Simulation summary

InGa2Se4 in P-42m, +2.4% biaxial strain in the (100) plane by PBEsol => cell volume per atom 27.0 Å^3/atom
HfTa3O6 in R-3 by PET-OMat-S (machine-learned potential) => G_H 64.79 GPa, Young's modulus (Voigt–Reuss–Hill average) 167.9 GPa, C11 222.6 GPa, C12 100.5 GPa, C13 91.63 GPa, C33 222.2 GPa
chalcopyrite silver gallium selenide, applied [001]–[110] shear of +1.12% by HSE06 => theoretical E_g^dir 1.455 eV, 50th-percentile optical transition energy 5.869 eV, E_strain 0.250 meV/atom, τ 0.276 GPa [observed: unstrained AgGaSe2 (chalcopyrite, I-42d): band gap 1.74 eV (direct)]
ε-tricobalt nitride, ε_biax = -1.5% in the (11-20) plane by PBEsol => cell volume per atom 9.1 Å^3/atom
HfAlNbN3 in P-3m1, No. 164, ordered P-3m1 structure with 0% unlike-atom pairs by PET-OMAD-S (machine-learned potential) => cell volume per atom 10.1 Å^3/atom
TaCr8 in I4/mmm, No. 139 by PET-OMat-S (machine-learned potential) => G_H 104.9 GPa, Young's modulus (Voigt–Reuss–Hill average) 270.3 GPa, C11 387.8 GPa, C12 122.6 GPa, C13 122.5 GPa, C33 401.7 GPa
PbZn4Se5 in I4/mmm by MACE-MPA-0 (machine-learned potential) => heat of formation -0.37 eV per atom
Hf2PtS6 in R-3, No. 148, with the lattice vectors of Hf2PtSe6 by LDA => theoretical band gap E_g 1.30 eV
Zr2PtIr3Si4 in P-4m2, No. 115, with the lattice vectors of Zr2PtNi3Si4 by PBEsol => DOS near E_F (about ±0.2 eV) 0.346 states/eV per atom, G_H 83.33 GPa, Young's modulus (Voigt–Reuss–Hill average) 231.7 GPa, C11 422.5 GPa, C12 289.8 GPa, C13 320.4 GPa
Nb5Mo in P-3m1, No. 164 by WC => cell volume per atom 17.3 Å^3/atom
Cs5AuO2Se in P4/mmm, No. 123, with the lattice vectors of Cs5AuO2Te by r2SCAN => 50th-percentile optical transition energy 6.247 eV
UPt2Sn in P6_3/mmc, No. 194, biaxially strained by +2.4% in the (0001) plane, cell otherwise fixed by PBEsol => DOS near E_F (about ±0.2 eV) 1.744 states/eV per atom, spin polarization near the Fermi level 48.03 %, largest local spin magnetic moment μ_spin 1.373 μB, E_strain 23.17 meV/atom, avg. in-plane stress (+ = tension) 6.698 GPa
C10H12N2 in Cc, at 0.5 GPa by LDA => theoretical band gap E_g 2.55 eV
Eu2H3I in P-3m1, No. 164 by PBEsol+SOC => largest local spin magnetic moment μ_spin 6.585 μB, maximum absolute local orbital moment 0.116 μB
YSc3O6 in R-3, No. 148 by HSE06 => theoretical band gap E_g 5.91 eV
BiSb3S3 in R-3m, +1% biaxial strain in the (0001) plane by rVV10 => DOS near E_F (about ±0.4 eV) 0.125 states/eV per atom, E_strain 1.485 meV/atom, avg. in-plane stress (+ = tension) 0.828 GPa
C6N6O3 in P2_1, No. 4 by rVV10 => cell volume per atom 12.7 Å^3/atom
Ti2Rh in I4/mmm, at 10 GPa by PBEsol => cell volume per atom 14.2 Å^3/atom
Mn2FeAs in F-43m, No. 216 by BEEF-vdW (remark: doubtful) => total magnetic moment per atom 0.75 μ_B/atom
Pb4HgS3Se2 in I4mm, No. 107 by PET-OMat-S (machine-learned potential) => incompressibility 37 GPa
Mg3CoO6 in R-3, No. 148 by PET-OMat-S (machine-learned potential) => G_H 36.16 GPa, Young's modulus (Voigt–Reuss–Hill average) 98.29 GPa, C11 161.3 GPa, C12 96.38 GPa, C13 86.84 GPa, C33 182.3 GPa
Ba2CdN2 in I4/mmm by PET-OMAD-S (machine-learned potential) => heat of formation -0.34 eV per atom
lanthanum lutetium oxide in P3m1, No. 156 by vdW-DF-C09 => hole effective mass (harmonic mean over directions) 1.078 m0
GaB3N2P2, isolated sheet, uniaxial strain ε_yy = -1%, y in-plane and ⊥ shortest lattice vector by PBEsol => electron affinity 3.68 eV
InGaS3 in P61, -1% biaxial strain in the (0001) plane by PBEsol => cell volume per atom 23.0 Å^3/atom
Ca2BiGaS5 in Cmc2_1, No. 36, external pressure of 6 GPa by HSE06 => theoretical band gap E_g 2.36 eV
carbon dioxide in Pnma, No. 62, external pressure of 1.5 GPa by HSE06+D3 => a 8.786 angstrom, unit-cell edge length b 5.039 angstrom, lattice parameter c 3.614 angstrom, mass density 1.827 g/cm³, average nearest-neighbour interatomic distance 1.161 angstrom, shortest C–X distance (X in the first shell) 1.161 angstrom [observed: CO2 (solid, Pa-3) at ambient pressure: density 1.6 g/cm³ (solid CO2, low temperature)]
BeCd3TeS3 in Amm2, No. 38, with the lattice vectors of BeHg3TeS3 by HSE06 => average nearest-neighbour interatomic distance 2.375 angstrom, mean distance d_avg of the 4 nearest atoms from the Cd site 2.603 angstrom
C18H14O2Se2 in P-1, No. 2, ε_biax = -0.75% in the (010) plane by r²SCAN+D3(BJ) => longest center-to-vertex distance in the C coordination polyhedron 1.417 angstrom, strain along the (010) plane normal 0.436 %
In2PbCl2Br2 in C2/m, +1.2% biaxial strain in the (001) plane by HSE06 => theoretical E_g^dir 2.360 eV
Cd2HfTiO6 in R3, No. 146, -1.5% uniaxial strain parallel to [0001] by PET-OMat-S (machine-learned potential) => cell volume per atom 12.8 Å^3/atom
In6WO12 in R-3, No. 148, ε_biax = +0.75% in the (11-20) plane by PET-MAD-S 1.6 (machine-learned potential) => E_strain 1.132 meV/atom, avg. in-plane stress (+ = tension) 1.954 GPa